Computed values

HISS gives a platinum-for-titanium substitution (Pt<sub>Ti</sub>) in rutile (TiO<sub>2</sub>) (total spin moment of 1 μB in the +1 charge state and 0 μB in the 0 charge state) (remark: the carrier changes its orbital on the way; depends on the cell's size; such barriers missed their lab check, and real ones can be far lower) a height of the crossing point above the initial-state minimum in the configuration coordinate diagram, electron capture at q = +1 of 1.29 eV and a ΔE<sub>b</sub> for e⁻ capture (Marcus), initial charge state +1 of 1.14 eV.